First-principles data

| compound | space group | case | method | remark | result |
|---|---|---|---|---|---|
| PtAl | P213 | free-standing 1.5 nm diameter [110] nanowire, 84 atoms per repeat, as Al42Pt42 | DFT (r2SCAN) | magnetic here, unlike the bulk, perhaps spuriously; functionals differ widely on its moments | density of states at the Fermi level 0.318 states/(eV atom) |
| bare Mo(110) | - | reaction SiH2(NEt2)2 → SiH(NEt2)2* + H* (SiH2(NEt2)2 = bis(diethylamino)silane) at a full inhibitor layer of aniline (bound by aniline → C6H6N* + ½ H2; 2.6 per nm²), less one molecule per cell,, 1.54 nm² cell, gas at 10 Pa | transition-state theory on r2SCAN+rVV10 | not checked against measurements; assumes that the H is carried off; with estimated vibrations | log10 of the net rate per site in s⁻¹, ignoring competing reactions (150 °C) 4.3; log10 of the net rate per site in s⁻¹, ignoring competing reactions (250 °C) 4.2; log10 of the net rate per site in s⁻¹, ignoring competing reactions (350 °C) 4.2 |
| low-density amorphous structure of InGaZnO4 at 4.75 grams per cubic centimetre | - | O atom (of a hydroxyl; neighbours In at 2.12 Å (which has 5 O), In at 2.40 Å (5 O); H at 0.979 Å; 0.98 Å from the defect) at interstitial H (charge +1; as a hydroxyl; nearest metals In at 2.6 Å, In at 2.6 Å, In at 3.0 Å, Ga at 3.0 Å and Zn at 3.3 Å), 1 eV broadening, energy scale calibrated to ZnO's measured peak | r2SCAN with a full core hole | not checked against measurements; a learned potential made the glass | peak cross-section of the O K-edge absorption (1st of 2 peaks) 1.25 Mb; peak cross-section of the O K-edge absorption (2nd of 2 peaks) 0.93 Mb |
| interstitial hydrogen near the interfaces of SiO2 on the polar basal faces of 4H-SiC | - | 1.1 Å into the amorphous SiO2 from interface 2, the C face, (000-1), of 4H-SiC against SiO2, bonded to 1 O at charge +1, bonded to 1 O at charge -1 | HISS | one site in one model; shallow levels aren't counted; probably a metastable form; the H stays a proton, with its electrons on the stack's own atoms; its depth differs with its charge | stable charge with the Fermi level at the VBM of 4H-SiC 1 e; stable charge with the Fermi level at the CBM of 4H-SiC -1 e |